- Ni3Ti-type Pd₃Ti, antimony-for-titanium substitution (site 2 of 2), 1 of 12 replaced: r2SCAN substitution energy 1.27 eV
- tetragonal Zn₆Cu₄PdNi [I4/mmm]: MS-PBEl electronic density of states near the Fermi level (within about 0.4 eV) 0.329 states/eV per atom
- monoclinic In₂Ag₄SbAsSe₈ [Cm]: evGW0@r2SCAN calculated Eg 1.92 eV
- monoclinic Pb₄O₂SBr₂ (010) [C2/m], film thickness 8.1 Å: mBEEF EA 3.04 eV